First-principles data

We ran DFT-HSE06 on a lanthanum-on-aluminum substitution (La_Al) in aluminum arsenide (AlAs) (uncharged) (remark: its small supercell probably lowers the symmetry; from a small supercell, whose images affect the defect strongly) and found that its distance from La to As (the 4 nearest As) is 2.83 Å and its stretching force constant between La and As (the 4 nearest As) is 6.9 eV/Å².